r2SCAN+rVV10 run on Cu2SnTe3 [Imm2], (100) surface finished: electron work function = 5.12 eV
r2SCAN meta-GGA run on cubic Zn2Mo3N (211) [P4_132] finished: electron work function = 4.08 eV
r2SCAN meta-GGA run on L12 InPt3 (110) [Pm-3m] finished: electron work function = 4.72 eV
r2SCAN+rVV10 run on AgCuSnTe3 [P21/m], (102) surface finished: electron work function = 5.06 eV
DFT-LDA run on Ir2Si [Pnma], (013) surface finished: electron work function = 5.47 eV
r2SCAN meta-GGA run on Rh2AlSi2 [P-3m1], (10-10) surface finished: electron work function = 4.23 eV
r2SCAN+rVV10 run on orthorhombic ZrGe2 (zirconium digermanide) [Cmcm], (021) surface plane finished: electron work function = 4.73 eV
r2SCAN meta-GGA run on hexagonal CdSc2N (10-10) [P6_3/mmc] finished: electron work function = 3.30 eV
r2SCAN meta-GGA run on MgRhBi2 [P-3m1], (20-21) surface finished: electron work function = 4.07 eV
r2SCAN+rVV10 run on rhombohedral La2NBr2 (10-14) [R-3m] finished: electron work function = 2.27 eV
r2SCAN meta-GGA run on tetragonal NbZr2Si2 (310) [P4/mbm] finished: electron work function = 4.03 eV
r2SCAN meta-GGA run on orthorhombic Lu3Ge4 (010) [Cmcm] finished: electron work function = 3.46 eV